Calculated properties

* Sc5BiSe4 [Immm]: DFT (r2SCAN) density of states within about 0.2 eV of the Fermi level 0.562 states/eV per atom